Simulation summary

Ba<sub>6</sub>Ni<sub>3</sub>ScHfRuO<sub>18</sub> (space group R3m); r²SCAN+U; formation energy: -2.49 eV/atom
MnVSe<sub>3</sub>F (space group C2/m); r²SCAN+rVV10; magnetic moment: 0.83 μB/atom
Na2PtZrO5 (space group Pnma); DFT (r2SCAN); volume: 11.8 Å³/atom
Sb<sub>2</sub>F<sub>7</sub> (space group P2<sub>1</sub>/m); diffusion Monte Carlo on cohesion (with LDA's fixed nodes); cohesive energy by diffusion Monte Carlo: 3.71 eV per atom
GeB2Se5 (space group Cmc21); r²SCAN+rVV10; formation energy: -0.13 eV/atom
InZr<sub>3</sub>N<sub>5</sub> (space group Pm); DFT (r2SCAN); formation energy: -1.28 eV/atom
Fe<sub>3</sub>Ni<sub>2</sub>Cu<sub>3</sub> (space group P4mm); DFT (r2SCAN); magnetic moment: 1.28 μB/atom
Zr<sub>7</sub>B<sub>8</sub>N<sub>3</sub> (space group P-3m1); DFT (r2SCAN); density: 6.50 g/cm³; energy above competing phases: 17 meV/atom; cohesive energy: 7.11 eV/atom; states at Fermi level: 0.19 per eV per atom
Cr (space group Pm-3n); DFT (r2SCAN); density: 7.54 g/cm³; cohesive energy: 3.13 eV/atom; states at Fermi level: 0.457 per eV per atom [experiment: density 7.152 g/cm³ (Cr3Si type); Cr (Im-3m): cohesive energy 4.12 eV per atom (sublimation energy)]
LiGaAl<sub>2</sub>As<sub>2</sub>Se<sub>2</sub> (space group Pmc2<sub>1</sub>); hybrid DFT (HSE06); computed least direct gap: 2.28 eV
CdFe<sub>4</sub>V<sub>2</sub>O<sub>12</sub> (space group R3m); hybrid DFT (HSE06); volume: 12.2 Å³/atom
LaAuRuO<sub>4</sub> (space group Pbcm); DFT (r2SCAN); computed band gap: 0.00 eV